MoSTe (space group No. 187) by vdW-DF3-opt2 -> enthalpy of formation -0.58 eV per atom